orthorhombic cesium perchlorate; r2SCAN; quadrupole coupling size (Cl) 0.577 MHz; highest NQR line (Cl) 0.315 MHz
AcPO in Cmcm; r2SCAN; states at Fermi level with spin-orbit coupling 0.20 per eV per atom
tetragonal NbPd9Bi2 in P4/mmm, #123; r2SCAN; reflectance (450 nm) 57 %; reflectance (550 nm) 63 %; reflectance (633 nm) 64 %; reflectance (650 nm) 64 %
monoclinic MnInCl6 in C2, #5; r²SCAN+U+rVV10; mean Bader charge (Mn) 1.61 e; mean Bader charge (In) 1.74 e; mean Bader charge (Cl) -0.56 e
orthorhombic PbHfS3 in Pnma, #62; r²SCAN shifted to the HSE06 gap; refractive index at long wavelengths 2.78; electronic permittivity 7.73; refractive index at 589 nm 3.05; birefringence at long wavelengths 0.115; birefringence at 589 nm 0.166; onset of direct absorption at 1 per μm 2.62 eV
K2Mn2(P2O7)F2 in Pbcn; r²SCAN+U; electrons per atom (filled shells, K 3p) 6.0; band centre from the valence band top (filled shells, K 3p) -12.64 eV; electrons per atom (filled shells, Mn 3d) 5.2; band centre from the valence band top (filled shells, Mn 3d) -2.07 eV; electrons per atom (filled shells, P 3p) 1.1; band centre from the valence band top (filled shells, P 3p) -6.49 eV
CoIr2Al4 in R-3m; r2SCAN (remark: metallic, and in good metals electrons carry most of the heat); bulk over shear modulus 2.16; longitudinal sound speed 5.52 km/s; transverse sound speed 2.95 km/s; mean sound speed 3.30 km/s; Debye temperature 404 K; minimum lattice thermal conductivity 1.1 W/(m K)
IrPSe in Pmn21; r2SCAN; volume 17.1 Å³/atom